1. ZrNb3C2N2 (P4/mmm), Hf substituting for Zr, 1 in 4: r²SCAN D(E) averaged from about 0.4 eV below to about 0.4 eV above E<sub>F</sub> 0.380 states/eV per atom
2. VCrMnSi (F-43m): OFR2 (remark: doubtful) D(E) averaged from about 0.4 eV below to about 0.4 eV above E<sub>F</sub> 0.579 states/eV per atom, spin polarization around the Fermi energy -78.97 %, largest atomic spin magnetic moment 1.476 Bohr magnetons